Simulation summary

At the GGA-PBEsol level, Cs2PbF6 [Fm-3m] (remark: doubtful) shows a hole mass (harmonic mean over directions) of 6.585 m_e.

According to HSE06+BSE, monoclinic C2H8MgN2O4S2 [P21/c, No. 14] has a binding energy of the lowest direct exciton of 2.330 eV, an energy of the lowest bright exciton of 4.504 eV and a refractive index at 589 nm with excitons of 1.729.

At the EV93 level, monoclinic Cu2ZnGeSTe3 [Cm, No. 8] (+2.4% biaxial strain parallel to (001)) shows a density of states within about 0.2 eV of the Fermi level of 0.040 states/eV per atom.

At the GGA-PBEsol level, trigonal CaCd2AsSb [P3m1, No. 156] (lattice parameters set to CaMg2AsSb values) shows a bulk modulus of 53 GPa.